Relaxed structures from a DFT study of interstitial O near the interface of SiO2 on 4H-SiC(11-20)

They can include metastable forms and reference structures, such as a clean host or a free molecule. Learned potentials proposed many of the starting structures, and made any amorphous part.

A periodic cell (C80H4O58Si106, charge -1, net moment 1 μB), relaxed in r2SCAN:
248
Lattice="10.6618 0 0 0 10.0772 0 0.455 0.5969 26.1351" pbc="T T T"
C 8.108 2.113 0.521
Si 2.811 0.151 0.615
C 2.838 2.075 0.57
C 6.421 9.519 0.617
Si 8.123 0.211 0.714
Si 4.575 5.19 0.724
C 4.556 7.077 0.67
C 10.052 7.22 0.742
Si 6.346 7.624 0.666
Si 1.029 2.63 0.754
Si 6.336 2.724 0.769
C 0.937 4.528 0.769
C 6.34 4.596 0.812
Si 9.924 5.351 0.782
C 1.089 9.512 0.751
Si 1.176 7.669 0.891
Si 9.026 2.729 2.135
Si 5.452 0.15 2.164
Si 0.13 0.172 2.221
Si 3.702 2.667 2.18
C 3.687 4.551 2.239
C 7.273 7.108 2.223
Si 9.049 7.771 2.236
C 3.677 9.616 2.192
C 9.017 9.659 2.228
C 5.466 2.038 2.256
C 0.127 2.056 2.251
C 9.031 4.62 2.265
Si 1.914 5.161 2.285
Si 7.252 5.223 2.306
Si 3.722 7.713 2.256
C 1.985 7.032 2.372
Si 2.804 0.167 3.747
C 2.797 2.059 3.733
C 8.138 2.089 3.717
C 6.36 9.616 3.724
Si 8.131 0.196 3.76
Si 1.015 2.68 3.79
Si 6.355 2.683 3.783
C 1.019 4.562 3.813
C 6.352 4.573 3.809
Si 4.58 5.199 3.784
Si 9.912 5.213 3.807
C 4.614 7.099 3.778
C 9.917 7.116 3.783
Si 1.039 7.719 3.826
Si 6.382 7.732 3.77
C 1.03 9.61 3.76
Si 0.136 0.169 5.309
Si 5.467 0.168 5.289
C 0.131 2.06 5.319
C 5.466 2.061 5.313
Si 3.687 2.684 5.292
Si 9.019 2.695 5.295
C 3.689 4.574 5.315
C 9.021 4.582 5.33
Si 1.914 5.203 5.34
Si 7.244 5.209 5.337
C 1.924 7.1 5.347
C 7.255 7.106 5.313
Si 3.703 7.724 5.315
Si 9.027 7.735 5.32
C 3.691 9.614 5.289
C 9.016 9.627 5.298
Si 2.801 0.168 6.839
Si 8.13 0.176 6.845
C 2.797 2.063 6.827
C 8.127 2.07 6.837
C 4.587 7.102 6.845
C 1.023 9.618 6.846
C 6.354 9.617 6.832
Si 1.018 2.688 6.863
Si 6.35 2.688 6.859
C 1.023 4.577 6.868
C 6.354 4.578 6.861
Si 4.579 5.207 6.859
Si 9.91 5.212 6.868
C 9.916 7.109 6.852
Si 1.031 7.729 6.874
Si 6.362 7.729 6.855
C 5.46 2.064 8.393
C 10.787 2.069 8.398
Si 3.681 2.687 8.377
Si 9.012 2.695 8.396
C 3.688 4.577 8.389
C 9.02 4.583 8.395
Si 1.912 5.209 8.41
Si 7.245 5.21 8.398
C 1.921 7.106 8.399
C 7.252 7.106 8.39
Si 3.698 7.725 8.387
Si 9.027 7.734 8.394
C 3.687 9.614 8.374
C 9.015 9.624 8.379
Si 5.463 10.246 8.385
Si 10.792 10.252 8.392
C 2.786 2.06 9.895
C 8.118 2.073 9.933
Si 6.344 2.69 9.949
C 1.019 4.582 9.939
C 6.356 4.58 9.923
Si 4.58 5.206 9.937
Si 9.908 5.215 9.942
C 4.595 7.099 9.908
C 9.922 7.112 9.918
Si 1.034 7.734 9.939
Si 6.369 7.728 9.94
C 1.014 9.626 9.926
C 6.349 9.615 9.919
Si 2.794 10.243 9.92
Si 8.123 10.255 9.926
Si 1.008 2.695 9.951
Si 3.67 2.684 11.43
C 5.444 2.047 11.481
C 10.763 2.09 11.498
Si 8.994 2.708 11.491
C 3.671 4.567 11.455
C 9.028 4.592 11.474
Si 1.906 5.218 11.489
Si 7.264 5.221 11.472
C 1.936 7.108 11.459
C 7.283 7.111 11.472
Si 3.716 7.708 11.451
Si 9.051 7.747 11.466
C 3.683 9.597 11.452
C 9.002 9.636 11.453
Si 5.449 10.233 11.47
Si 10.777 10.268 11.472
C 6.25 4.496 12.828
C 2.718 2.036 12.876
C 4.663 7.035 12.932
C 8.095 2.071 13.042
Si 1.009 2.75 13.042
C 1.047 4.642 13.047
Si 4.551 5.163 13.033
Si 9.913 5.254 13.03
C 9.946 7.138 12.981
Si 1.068 7.747 13.011
Si 6.423 7.697 13.041
C 0.999 9.621 12.988
C 6.314 9.617 13.008
Si 2.754 10.238 12.975
Si 8.088 10.252 13.002
Si 6.334 2.683 13.058
Si 3.522 2.585 14.409
Si 3.849 7.707 14.41
Si 9.007 2.789 14.51
C 9.071 4.63 14.545
C 2.077 7.226 14.525
C 3.702 9.546 14.467
C 9.015 9.61 14.455
Si 10.714 10.256 14.484
C 10.754 2.05 14.55
C 5.318 2.062 14.556
C 3.628 4.481 14.578
Si 1.919 5.343 14.626
Si 9.118 7.77 14.557
Si 5.42 10.262 14.563
C 7.325 7.241 14.651
Si 7.643 5.542 15.333
H 8.534 9.983 15.367
H 2.848 2.023 15.588
O 6.186 5 15.661
O 10.058 7.076 15.717
O 4.76 7.356 15.75
O 3.048 9.485 15.792
O 0.498 2.333 15.942
O 5.372 2.664 15.904
O 0.956 5.108 15.878
Si 1.744 8.424 15.944
O 0.583 9.551 15.855
O 6.163 9.604 15.867
Si 4.837 4.244 15.973
Si 6.265 7.969 16.025
O 8.597 2.364 16.059
Si 9.966 5.378 16.183
O 8.383 5.707 16.759
Si 9.927 2.702 16.988
O 10.087 4.224 17.437
O 4.26 4.59 17.436
O 1.679 7.687 17.374
O 6.76 7.665 17.532
O 9.835 1.827 18.337
Si 4.514 4.232 18.978
Si 1.749 7.837 18.968
Si 7.113 8.243 18.995
O 8.595 8.915 19.017
O 4.144 2.692 19.246
O 3.349 8 19.262
O 5.85 9.233 19.303
O 6.069 4.408 19.356
O 0.643 8.96 19.401
Si 9.337 2.072 19.85
O 1.383 6.518 19.847
O 3.526 10.379 19.764
O 3.615 5.144 19.941
Si 4.377 9.047 19.939
O 7.788 2.51 19.955
Si 9.834 9.227 20.038
O 1.749 2.176 20.218
O 7.131 7.174 20.204
Si 3.306 1.784 20.259
O 9.64 0.662 20.565
Si 6.914 3.722 20.554
O 10.125 3.195 20.705
Si 2.393 5.706 20.822
Si 0.939 3.042 21.309
O 7.767 4.895 21.258
O 9.722 8.374 21.403
O 1.573 4.508 21.514
O 4.589 8.636 21.488
Si 7.163 6.35 21.588
O 5.927 3.203 21.712
O 3.733 1.888 21.813
O 3.016 6.597 22.031
O 5.648 6.304 22.182
Si 4.411 7.327 22.411
Si 5.054 2.248 22.649
O 0.993 2.296 22.765
O 8.094 6.98 22.758
Si 8.977 8.331 22.826
O 5.892 0.925 22.997
O 7.981 9.559 23.144
Si 7.188 0.654 23.922
O 8.083 2.014 23.933
O 4.426 7.835 23.943
O 4.609 2.969 24.018
O 10.124 8.262 23.977
Si 0.867 3.12 24.149
O 10.049 3.77 24.056
O 2.245 3.993 24.327
O 7.598 4.553 24.435
Si 8.65 3.294 24.745
Si 3.663 3.667 25.109
Si 3.969 8.333 25.392
Si 10.305 8.971 25.408
O 6.476 10.468 25.386
O 4.312 5.104 25.54
Si 7.77 5.791 25.5
O 7.45 7.416 25.47
O 0.975 9.943 25.523
O 3.876 9.974 25.478
O 9.156 10.11 25.53
O 0.772 2.44 25.624
H 6.022 2.878 25.742
O 9.38 5.653 25.679
O 2.476 7.733 25.712
H 1.918 5.525 26.035

A periodic cell (C80H4O58Si106), relaxed in r2SCAN:
248
Lattice="10.6618 0 0 0 10.0772 0 0.455 0.5969 26.1351" pbc="T T T"
C 8.106 2.13 0.513
Si 2.806 0.178 0.621
C 2.825 2.099 0.583
C 6.422 9.536 0.613
Si 8.123 0.229 0.706
Si 4.575 5.208 0.712
C 4.556 7.098 0.657
C 10.054 7.24 0.732
Si 6.348 7.642 0.659
Si 1.022 2.653 0.763
Si 6.333 2.742 0.76
C 0.937 4.549 0.769
C 6.341 4.615 0.805
Si 9.925 5.371 0.772
C 1.089 9.532 0.751
Si 1.179 7.688 0.881
Si 9.025 2.747 2.126
Si 0.13 0.189 2.219
Si 5.453 0.168 2.159
Si 3.702 2.687 2.18
C 3.69 4.571 2.233
C 7.276 7.125 2.217
Si 3.724 7.731 2.247
Si 9.052 7.788 2.226
C 3.679 9.635 2.193
C 9.018 9.675 2.222
C 0.124 2.073 2.256
C 5.466 2.056 2.25
C 9.032 4.638 2.256
Si 1.917 5.18 2.279
Si 7.254 5.241 2.297
C 1.987 7.051 2.365
Si 2.807 0.184 3.746
C 2.801 2.076 3.736
C 8.14 2.104 3.71
C 6.363 9.632 3.723
Si 8.134 0.211 3.753
Si 1.019 2.697 3.787
Si 6.358 2.698 3.773
C 1.024 4.578 3.809
C 6.356 4.589 3.803
Si 4.584 5.216 3.775
Si 9.917 5.23 3.795
C 4.617 7.116 3.772
C 9.921 7.131 3.776
Si 1.042 7.736 3.818
Si 6.385 7.749 3.761
C 1.034 9.625 3.759
Si 0.141 0.183 5.305
Si 5.472 0.182 5.285
C 0.138 2.074 5.318
C 5.472 2.075 5.306
Si 3.693 2.698 5.288
Si 9.026 2.709 5.279
C 3.696 4.588 5.312
C 9.027 4.596 5.319
Si 1.921 5.218 5.331
Si 7.251 5.224 5.324
C 1.929 7.113 5.343
C 7.26 7.121 5.307
Si 3.707 7.739 5.307
Si 9.031 7.749 5.311
C 3.696 9.627 5.292
C 9.021 9.64 5.295
Si 2.808 0.18 6.838
Si 8.136 0.187 6.837
C 2.807 2.075 6.832
C 8.138 2.081 6.822
Si 6.361 2.701 6.841
Si 4.588 5.219 6.849
C 4.592 7.114 6.842
C 9.921 7.121 6.848
Si 6.367 7.743 6.843
C 1.029 9.628 6.848
C 6.359 9.631 6.836
Si 1.03 2.699 6.854
C 1.033 4.588 6.864
C 6.363 4.591 6.853
Si 9.92 5.224 6.85
Si 1.037 7.74 6.866
C 5.473 2.076 8.379
C 10.805 2.076 8.396
Si 3.696 2.696 8.374
Si 9.029 2.703 8.365
C 3.7 4.584 8.388
C 9.032 4.593 8.379
Si 1.927 5.218 8.398
Si 7.255 5.225 8.38
C 1.926 7.113 8.398
C 7.255 7.121 8.383
Si 3.702 7.735 8.38
Si 9.032 7.744 8.385
C 3.693 9.623 8.383
C 9.021 9.631 8.379
Si 5.468 10.259 8.387
Si 10.801 10.259 8.39
C 2.814 2.063 9.909
C 8.138 2.077 9.898
Si 1.043 2.695 9.937
Si 6.363 2.703 9.909
C 1.043 4.583 9.935
C 6.372 4.594 9.913
Si 4.592 5.212 9.928
Si 9.932 5.223 9.909
C 4.595 7.106 9.909
C 9.927 7.117 9.919
Si 1.038 7.736 9.934
Si 6.367 7.751 9.921
C 1.021 9.626 9.935
C 6.348 9.637 9.943
Si 2.802 10.247 9.928
Si 8.131 10.258 9.92
Si 9.061 2.701 11.412
C 9.048 4.594 11.432
Si 7.275 5.258 11.426
Si 3.705 7.711 11.444
C 5.464 2.079 11.464
C 10.815 2.079 11.486
Si 3.682 2.681 11.454
C 3.699 4.56 11.469
Si 1.931 5.207 11.481
C 1.927 7.102 11.468
C 7.277 7.149 11.454
Si 9.052 7.749 11.462
C 3.683 9.604 11.475
C 9.006 9.629 11.461
Si 5.446 10.261 11.504
Si 10.788 10.258 11.478
C 2.758 2.016 12.939
C 8.166 2.056 12.905
Si 6.473 2.772 12.861
C 6.404 4.617 12.935
C 4.639 7.024 12.92
C 1.076 4.605 13.049
Si 4.605 5.139 13.014
Si 9.942 5.221 12.967
C 9.939 7.105 13.01
Si 1.06 7.73 13.022
Si 6.369 7.745 12.998
C 0.994 9.608 13.021
Si 2.768 10.21 13.018
Si 8.072 10.239 12.996
Si 1.02 2.706 13.06
C 6.274 9.671 13.092
O 6.122 2.422 14.401
Si 8.96 2.709 14.426
Si 3.829 7.619 14.427
C 9.024 4.584 14.471
Si 7.26 5.234 14.487
C 7.242 7.098 14.535
C 2.042 7.168 14.55
Si 8.998 7.676 14.542
C 3.68 9.45 14.525
C 8.964 9.541 14.473
Si 10.679 10.193 14.523
C 10.702 2.012 14.586
Si 3.392 2.587 14.557
C 3.714 4.467 14.623
Si 1.969 5.296 14.61
Si 5.374 10.127 14.788
C 5.047 1.894 15.144
H 8.476 9.916 15.381
H 2.46 2.215 15.63
O 6.389 4.819 15.811
O 0.937 5.009 15.834
O 4.732 7.164 15.753
O 3.009 9.428 15.848
O 8.425 2.303 15.946
Si 9.992 5.28 15.918
O 9.693 6.895 15.859
O 0.521 9.426 15.876
O 0.298 2.397 16.001
Si 6.277 7.682 16.028
Si 1.733 8.355 15.986
O 6.185 9.323 15.96
Si 4.891 4.261 16.11
O 5.043 2.604 16.381
Si 9.64 2.771 16.939
O 9.56 4.392 17.218
O 1.597 7.55 17.372
O 4.338 4.839 17.507
O 6.921 7.31 17.476
O 9.641 2.031 18.34
Si 7.143 8.034 18.927
Si 4.529 4.387 19.042
Si 1.682 7.803 18.964
O 8.571 8.815 18.956
O 5.837 8.972 19.108
O 3.236 8.152 19.202
O 3.884 2.952 19.317
O 0.572 8.921 19.342
O 6.102 4.339 19.386
O 3.875 0.453 19.616
Si 4.406 9.047 19.843
Si 9.288 2.094 19.913
O 1.393 6.5 19.89
O 3.789 5.446 19.989
Si 9.777 9.184 19.997
Si 3.309 1.787 20.247
O 7.744 2.46 20.154
O 7.188 7.057 20.202
O 1.7 1.925 20.262
O 9.614 0.633 20.469
O 10.169 3.176 20.722
Si 6.863 3.699 20.664
Si 2.455 5.729 20.851
Si 0.992 2.949 21.298
O 1.762 4.372 21.371
O 7.733 4.848 21.376
O 9.684 8.372 21.384
O 4.574 8.628 21.396
Si 7.162 6.33 21.644
O 3.694 1.816 21.817
O 5.791 3.245 21.759
O 2.98 6.623 22.105
O 5.64 6.35 22.209
Si 4.395 7.373 22.402
Si 4.987 2.211 22.678
O 1.007 2.296 22.79
O 8.101 6.988 22.785
Si 8.975 8.346 22.828
O 5.887 0.921 22.985
O 7.98 9.577 23.134
Si 7.183 0.667 23.918
O 8.068 2.033 23.919
O 4.429 7.935 23.912
O 10.04 3.778 24.042
O 10.138 8.295 23.96
O 4.542 2.905 24.053
Si 0.858 3.138 24.159
O 2.226 4.027 24.331
O 7.593 4.571 24.431
Si 8.641 3.31 24.736
Si 3.638 3.682 25.122
Si 3.971 8.375 25.382
Si 10.309 8.995 25.399
O 6.475 10.483 25.381
O 4.317 5.113 25.527
Si 7.773 5.81 25.495
O 7.455 7.435 25.465
O 0.976 9.97 25.522
O 3.877 10.014 25.483
O 9.155 10.13 25.52
O 0.762 2.465 25.634
H 6.018 2.897 25.734
O 9.384 5.668 25.669
O 2.483 7.762 25.7
H 1.92 5.542 26.034

A periodic cell (C80H4O58Si106, charge +1, net moment 1 μB), relaxed in r2SCAN:
248
Lattice="10.6618 0 0 0 10.0772 0 0.455 0.5969 26.1351" pbc="T T T"
C 8.106 2.13 0.512
Si 2.806 0.178 0.618
C 2.826 2.099 0.583
C 6.422 9.536 0.61
Si 8.123 0.229 0.703
Si 4.575 5.208 0.709
C 4.557 7.098 0.657
C 10.054 7.239 0.731
Si 6.348 7.642 0.656
Si 1.023 2.653 0.762
Si 6.334 2.742 0.758
C 0.938 4.549 0.768
C 6.34 4.614 0.804
Si 9.925 5.371 0.769
C 1.089 9.532 0.75
Si 1.179 7.688 0.879
Si 9.026 2.747 2.122
Si 0.13 0.189 2.216
Si 5.453 0.168 2.155
Si 3.703 2.687 2.177
C 3.69 4.57 2.233
C 7.275 7.125 2.216
Si 3.724 7.731 2.244
Si 9.052 7.788 2.222
C 3.679 9.635 2.193
C 9.018 9.675 2.221
C 0.124 2.073 2.256
C 5.467 2.055 2.25
C 9.032 4.638 2.256
Si 1.917 5.181 2.276
Si 7.254 5.241 2.294
C 1.988 7.051 2.365
Si 2.807 0.184 3.742
Si 8.134 0.211 3.748
C 2.801 2.076 3.737
C 8.141 2.104 3.711
C 6.363 9.632 3.722
Si 1.02 2.697 3.784
Si 6.359 2.698 3.769
C 1.024 4.578 3.81
C 6.356 4.588 3.803
Si 4.585 5.216 3.771
Si 9.917 5.229 3.791
C 4.617 7.116 3.773
C 9.921 7.131 3.776
Si 1.042 7.736 3.814
Si 6.385 7.748 3.756
C 1.034 9.625 3.76
Si 0.141 0.182 5.3
Si 5.472 0.182 5.279
C 0.138 2.073 5.32
C 5.473 2.074 5.307
Si 3.694 2.698 5.284
Si 9.027 2.709 5.275
C 3.696 4.588 5.313
C 9.027 4.595 5.32
Si 1.922 5.218 5.326
Si 7.251 5.224 5.319
C 1.929 7.113 5.344
C 7.26 7.12 5.307
Si 3.706 7.738 5.302
Si 9.031 7.749 5.306
C 3.696 9.627 5.293
C 9.021 9.64 5.295
Si 2.808 0.179 6.833
Si 8.137 0.186 6.831
C 2.808 2.074 6.835
C 8.139 2.08 6.825
Si 6.363 2.701 6.835
Si 4.588 5.219 6.844
Si 9.921 5.224 6.845
C 4.592 7.114 6.844
C 9.921 7.12 6.85
Si 6.366 7.742 6.837
C 1.03 9.628 6.849
C 6.359 9.63 6.836
Si 1.031 2.699 6.85
C 1.033 4.587 6.866
C 6.363 4.59 6.854
Si 1.037 7.74 6.861
C 5.473 2.075 8.381
C 10.806 2.075 8.401
Si 3.696 2.696 8.37
Si 9.031 2.703 8.361
C 3.701 4.583 8.39
C 9.033 4.592 8.382
Si 1.926 5.218 8.393
Si 7.257 5.225 8.373
C 1.926 7.113 8.4
C 7.256 7.12 8.384
Si 3.702 7.734 8.373
Si 9.033 7.743 8.379
C 3.694 9.623 8.384
C 9.022 9.63 8.381
Si 5.469 10.258 8.378
Si 10.801 10.258 8.384
C 2.813 2.062 9.918
C 8.143 2.076 9.905
Si 1.043 2.697 9.933
Si 6.368 2.704 9.896
C 1.043 4.583 9.939
C 6.372 4.593 9.916
Si 4.592 5.213 9.919
Si 9.932 5.223 9.905
C 4.595 7.106 9.911
C 9.927 7.115 9.922
Si 1.038 7.735 9.928
Si 6.368 7.748 9.913
C 1.021 9.626 9.937
C 6.35 9.635 9.941
Si 2.8 10.245 9.921
Si 8.133 10.256 9.913
Si 3.686 2.685 11.447
Si 9.062 2.702 11.414
C 9.048 4.592 11.438
Si 7.278 5.257 11.419
Si 3.704 7.709 11.437
C 5.464 2.075 11.464
C 10.821 2.078 11.498
C 3.698 4.56 11.472
Si 1.929 5.21 11.475
C 1.927 7.103 11.471
C 7.278 7.146 11.456
Si 9.056 7.747 11.459
C 3.683 9.604 11.477
C 9.008 9.629 11.462
Si 5.446 10.256 11.484
Si 10.791 10.254 11.474
Si 6.485 2.776 12.824
C 8.16 2.051 12.925
C 6.402 4.613 12.943
C 4.639 7.024 12.923
C 2.781 2.013 12.962
Si 4.605 5.144 12.999
Si 9.94 5.226 12.967
C 9.94 7.108 13.014
Si 1.06 7.732 13.019
Si 6.373 7.733 12.994
C 0.994 9.61 13.024
Si 2.765 10.199 13.014
Si 8.085 10.231 12.994
Si 1.01 2.713 13.066
C 1.078 4.608 13.053
C 6.279 9.669 13.077
O 6.083 2.484 14.407
Si 8.972 2.717 14.432
Si 3.829 7.615 14.43
C 9.026 4.589 14.476
Si 7.268 5.241 14.488
C 7.241 7.103 14.54
Si 9.002 7.678 14.547
C 3.674 9.455 14.529
C 8.966 9.541 14.479
Si 10.682 10.192 14.525
C 10.708 2.014 14.593
Si 3.331 2.627 14.571
C 3.707 4.47 14.633
Si 1.948 5.315 14.61
C 2.044 7.178 14.554
Si 5.379 10.078 14.725
C 5.148 1.916 15.171
H 8.481 9.918 15.388
H 2.513 2.158 15.693
O 6.391 4.81 15.814
O 0.934 5.012 15.839
O 4.735 7.159 15.756
O 3.018 9.433 15.849
O 8.423 2.307 15.944
Si 9.988 5.284 15.931
O 9.692 6.898 15.865
O 6.171 9.34 15.939
O 0.53 9.435 15.879
O 0.3 2.401 16.004
Si 6.28 7.691 16.036
Si 1.735 8.359 16.001
Si 4.88 4.327 16.111
O 5.014 2.596 16.338
Si 9.639 2.768 16.952
O 9.555 4.39 17.221
O 1.6 7.549 17.376
O 4.315 4.816 17.516
O 6.924 7.327 17.475
O 9.64 2.021 18.342
Si 7.142 8.044 18.942
Si 1.681 7.803 18.977
O 8.57 8.821 18.957
Si 4.519 4.376 19.067
O 5.831 8.977 19.101
O 3.239 8.145 19.198
O 3.879 2.936 19.307
O 0.569 8.922 19.337
O 6.096 4.333 19.373
O 3.862 10.524 19.613
Si 4.402 9.045 19.849
Si 9.285 2.091 19.921
O 1.388 6.499 19.894
O 3.776 5.441 19.993
Si 9.777 9.182 20.005
O 7.739 2.46 20.138
O 7.181 7.055 20.201
Si 3.299 1.779 20.255
O 1.693 1.927 20.261
O 9.613 0.631 20.475
O 10.164 3.178 20.721
Si 6.859 3.697 20.661
Si 2.445 5.729 20.865
Si 0.986 2.947 21.305
O 1.754 4.37 21.377
O 7.729 4.847 21.367
O 9.683 8.364 21.383
O 4.575 8.624 21.396
Si 7.158 6.327 21.648
O 5.778 3.241 21.742
O 3.69 1.812 21.819
O 2.976 6.626 22.108
O 5.634 6.344 22.204
Si 4.395 7.371 22.408
Si 4.987 2.209 22.678
O 1.002 2.289 22.792
O 8.098 6.985 22.784
Si 8.974 8.343 22.831
O 5.889 0.922 22.979
O 7.98 9.575 23.129
Si 7.185 0.667 23.916
O 8.068 2.034 23.916
O 4.434 7.934 23.914
O 10.041 3.778 24.04
O 10.138 8.292 23.959
O 4.547 2.91 24.05
Si 0.857 3.135 24.162
O 2.226 4.022 24.329
O 7.591 4.571 24.428
Si 8.641 3.31 24.733
Si 3.639 3.682 25.121
Si 3.972 8.376 25.383
Si 10.31 8.995 25.398
O 6.476 10.482 25.378
O 4.315 5.114 25.526
Si 7.773 5.809 25.493
O 7.456 7.435 25.464
O 0.976 9.97 25.522
O 3.879 10.014 25.482
O 9.155 10.129 25.518
O 0.759 2.464 25.637
H 6.016 2.894 25.734
O 9.383 5.665 25.668
O 2.484 7.761 25.7
H 1.92 5.542 26.033

A periodic cell (C80H4O58Si106, charge +2), relaxed in r2SCAN:
248
Lattice="10.6618 0 0 0 10.0772 0 0.455 0.5969 26.1351" pbc="T T T"
C 8.102 2.134 0.51
Si 2.809 0.191 0.611
C 2.823 2.106 0.579
C 6.42 9.539 0.601
Si 8.123 0.237 0.7
Si 6.328 2.744 0.749
Si 4.57 5.211 0.701
C 4.552 7.101 0.654
C 10.05 7.24 0.731
Si 6.344 7.64 0.65
C 1.083 9.539 0.74
Si 1.019 2.655 0.75
C 0.933 4.552 0.765
C 6.336 4.616 0.798
Si 9.918 5.369 0.764
Si 1.172 7.677 0.879
Si 9.018 2.745 2.116
Si 0.123 0.189 2.227
Si 5.451 0.171 2.152
C 5.463 2.058 2.247
Si 3.697 2.69 2.172
C 3.688 4.575 2.23
C 7.273 7.126 2.214
Si 3.724 7.732 2.239
Si 9.047 7.787 2.225
C 3.675 9.636 2.189
C 9.016 9.676 2.221
C 0.123 2.073 2.251
C 9.03 4.637 2.253
Si 1.911 5.18 2.272
Si 7.247 5.24 2.288
C 1.987 7.055 2.366
Si 2.809 0.186 3.744
C 2.8 2.077 3.735
C 8.139 2.104 3.708
C 6.36 9.632 3.717
Si 8.131 0.212 3.752
Si 1.018 2.697 3.781
Si 6.354 2.699 3.766
C 1.022 4.578 3.808
C 6.355 4.588 3.8
Si 4.58 5.217 3.77
Si 9.912 5.229 3.79
C 4.615 7.116 3.77
C 9.92 7.13 3.775
Si 1.04 7.734 3.819
Si 6.383 7.747 3.756
C 1.034 9.625 3.758
Si 0.14 0.183 5.306
Si 5.471 0.181 5.282
C 0.138 2.072 5.318
C 5.472 2.073 5.306
Si 3.692 2.698 5.283
Si 9.024 2.709 5.274
C 3.696 4.587 5.312
C 9.027 4.595 5.319
Si 1.92 5.217 5.328
Si 7.249 5.224 5.319
C 1.929 7.112 5.345
C 7.259 7.119 5.306
Si 3.707 7.737 5.304
Si 9.03 7.747 5.309
C 3.696 9.626 5.292
C 9.02 9.638 5.293
Si 2.809 0.178 6.837
Si 8.137 0.185 6.837
C 2.809 2.072 6.834
C 8.14 2.078 6.824
Si 6.362 2.701 6.835
Si 4.588 5.218 6.846
Si 9.92 5.223 6.847
C 4.592 7.112 6.844
C 9.921 7.119 6.849
Si 6.366 7.74 6.84
C 1.03 9.626 6.848
C 6.36 9.628 6.834
Si 1.031 2.699 6.851
C 1.034 4.586 6.865
C 6.364 4.588 6.854
Si 1.037 7.738 6.865
C 0.146 2.073 8.399
C 5.475 2.072 8.381
Si 3.696 2.695 8.371
Si 9.032 2.703 8.361
C 3.702 4.582 8.391
C 9.034 4.59 8.381
Si 1.927 5.217 8.395
Si 7.258 5.223 8.376
C 1.927 7.111 8.401
C 7.256 7.118 8.385
Si 3.702 7.732 8.377
Si 9.033 7.74 8.383
C 3.694 9.621 8.385
C 9.023 9.628 8.38
Si 5.469 10.255 8.382
Si 10.802 10.257 8.388
C 2.815 2.06 9.917
C 8.145 2.074 9.905
Si 1.045 2.697 9.933
Si 6.368 2.702 9.899
C 1.044 4.582 9.939
C 6.373 4.59 9.917
Si 4.593 5.211 9.924
Si 9.933 5.221 9.907
C 4.595 7.104 9.913
C 9.928 7.113 9.922
Si 1.039 7.733 9.932
Si 6.368 7.744 9.917
C 1.022 9.624 9.936
C 6.351 9.632 9.941
Si 2.8 10.244 9.925
Si 8.134 10.254 9.917
Si 3.687 2.685 11.45
Si 9.063 2.702 11.414
C 9.05 4.59 11.439
Si 7.279 5.251 11.423
Si 3.704 7.708 11.441
C 5.466 2.073 11.465
C 10.821 2.076 11.499
C 3.699 4.56 11.474
Si 1.93 5.209 11.478
C 1.928 7.102 11.472
C 7.279 7.14 11.458
Si 9.057 7.743 11.462
C 3.683 9.603 11.479
C 9.008 9.625 11.461
Si 5.445 10.254 11.485
Si 10.79 10.252 11.476
Si 6.488 2.769 12.83
C 8.167 2.048 12.925
C 4.641 7.025 12.926
C 2.779 2.014 12.96
C 6.4 4.607 12.953
Si 4.604 5.143 13.008
Si 9.941 5.224 12.972
C 9.942 7.107 13.015
Si 1.06 7.731 13.021
Si 6.377 7.728 12.997
C 0.992 9.609 13.024
Si 2.759 10.201 13.014
Si 8.089 10.229 12.995
Si 1.009 2.713 13.068
C 1.079 4.607 13.053
C 6.281 9.664 13.072
O 6.113 2.441 14.415
Si 8.972 2.717 14.439
Si 3.835 7.609 14.438
C 9.028 4.59 14.479
Si 7.272 5.242 14.497
C 7.244 7.105 14.543
C 3.667 9.46 14.536
C 8.966 9.541 14.48
Si 10.682 10.193 14.528
C 10.711 2.014 14.595
Si 3.337 2.626 14.57
C 3.709 4.476 14.637
Si 1.953 5.314 14.612
C 2.047 7.182 14.555
Si 9.006 7.677 14.551
Si 5.385 10.069 14.713
C 5.106 1.956 15.153
H 8.482 9.92 15.389
H 2.5 2.178 15.688
O 6.392 4.813 15.817
O 0.938 5.017 15.839
O 4.741 7.167 15.762
O 3.02 9.433 15.844
O 8.431 2.304 15.949
Si 9.992 5.285 15.937
O 9.697 6.9 15.866
O 6.178 9.349 15.932
O 0.532 9.439 15.881
O 0.306 2.405 15.999
Si 6.287 7.697 16.043
Si 1.733 8.36 16.007
Si 4.883 4.33 16.125
O 5.034 2.605 16.341
Si 9.647 2.767 16.958
O 9.561 4.389 17.223
O 1.603 7.549 17.377
O 4.315 4.828 17.524
O 6.931 7.336 17.479
O 9.651 2.018 18.345
Si 7.148 8.054 18.948
Si 1.689 7.799 18.981
O 8.579 8.823 18.959
Si 4.521 4.374 19.072
O 5.837 8.989 19.102
O 3.253 8.123 19.194
O 3.9 2.922 19.294
O 0.582 8.924 19.341
O 6.1 4.34 19.376
O 3.834 10.509 19.609
Si 4.403 9.041 19.845
Si 9.287 2.089 19.923
O 1.388 6.496 19.897
O 3.772 5.422 20.009
Si 9.788 9.184 20.004
O 7.741 2.459 20.134
Si 3.297 1.777 20.242
O 7.181 7.065 20.209
O 1.693 1.946 20.251
O 9.619 0.631 20.48
O 10.159 3.18 20.726
Si 6.865 3.698 20.658
Si 2.44 5.728 20.872
Si 0.983 2.953 21.302
O 1.743 4.378 21.398
O 7.733 4.849 21.367
O 9.691 8.363 21.383
O 4.58 8.624 21.394
Si 7.16 6.327 21.648
O 5.79 3.242 21.747
O 3.69 1.814 21.807
O 2.976 6.629 22.113
O 5.638 6.343 22.212
Si 4.397 7.371 22.402
Si 4.984 2.21 22.667
O 1.001 2.285 22.789
O 8.102 6.982 22.79
Si 8.977 8.339 22.824
O 5.881 0.918 22.978
O 7.985 9.572 23.135
Si 7.179 0.664 23.902
O 8.064 2.029 23.919
O 4.434 7.937 23.912
O 4.541 2.905 24.046
O 10.037 3.781 24.039
O 10.141 8.29 23.96
Si 0.853 3.136 24.151
O 2.218 4.028 24.332
O 7.585 4.569 24.425
Si 8.637 3.311 24.721
Si 3.636 3.686 25.107
Si 3.969 8.38 25.373
Si 10.299 8.985 25.396
O 6.477 10.474 25.375
O 4.31 5.117 25.522
Si 7.769 5.812 25.48
O 7.455 7.439 25.462
O 0.974 9.975 25.539
O 3.872 10.018 25.48
O 9.168 10.137 25.522
O 0.756 2.462 25.63
H 6.01 2.887 25.729
O 9.378 5.671 25.663
O 2.477 7.77 25.698
H 1.915 5.543 26.028
